Computed values

[hybrid DFT (HSE06)] wurtzite AlN with Be on 12.5% of the cation sites and Zr on 12.5% of the cation sites, stress-free, one quasi-random Al36Be6Zr6N48 cell (remark: the same calculation in r2SCAN+rVV10 missed its lab check): ε∞ (E ⊥ c) = 4.67, ε∞,∥ = 4.87
[DFT (r2SCAN)] amorphous In-Ga-Zn-O (In:Ga:Zn = 3:2:1), In atom (with a share of the trapped electrons; neighbours O at 2.22, 2.24, 2.26, 2.27, 2.30 and 2.58 Å; nearest metal In at 2.89 Å; 4.71 Å from the defect) at interstitial H (charge -1; as a hydroxyl; nearest metals Zn at 2.3 Å, In at 2.5 Å, Ga at 2.6 Å, In at 2.8 Å and In at 3.4 Å) (remark: a learned potential made the glass; it may ionize in a larger cell; metals trap two of the electrons, and in HSE06 such forms are almost never as stable as charge +1): number of s electrons gained within the atom's sphere on introducing the defect = 0.06
[r2SCAN+rVV10] α-AlF3 (11-20), 1.39 nm² supercell: VBM position of the slab on the absolute vacuum scale = -10.54 eV, E_CBM − E_vac of the slab = -3.43 eV
[a mean-field microkinetic model on r2SCAN+rVV10//rev-vdW-DF2 (worse than guessing on published processes)] molybdenum thermal ALD on the Mo(321) surface by alternating MoCl4 and Si2H6 pulses, doses: 10 Pa for 2 s then 100 Pa for 10 s, with 5 s purges (remark: this model missed its lab check; every site acts as a step edge in the model; some by-products' volatility is assumed; self-limited growth, with solid Mo5Si3 favoured): net growth per cycle (GPC) of Mo at 200 °C = 8.7 atoms/nm²